Calculated properties

hafnium monosilicide (HfSi) (Pnma, No. 62), O interstitial adjacent to the Hf vacancy | RPBE (remark: not checked against measurements) | formation energy relative to that of O's most stable site (extreme Hf-rich limit, where a native defect costs no energy) 5.51 eV | formation energy relative to that of O's most stable site (extreme Si-rich limit, where a native defect costs no energy) 0.00 eV | formation energy relative to that of O's most stable site (chemical potentials midway between their two extremes) 2.12 eV
ruthenium metal (Ru) (P6_3/mmc, No. 194), substitutional O (O_Ru) in the off-centre configuration | PBEsol (remark: not checked against measurements) | formation energy relative to that of O's most stable site 0.32 eV
diplatinum silicide (Pt2Si) (I4/mmm, No. 139), O interstitial adjacent to the Si vacancy, in a hole beside the vacant site | PBEsol (remark: not checked against measurements) | formation energy relative to that of O's most stable site (extreme Pt-rich limit, where a native defect costs no energy) 0.00 eV | formation energy relative to that of O's most stable site (extreme Si-rich limit, where a native defect costs no energy) 4.55 eV | formation energy relative to that of O's most stable site (chemical potentials midway between their two extremes) 2.24 eV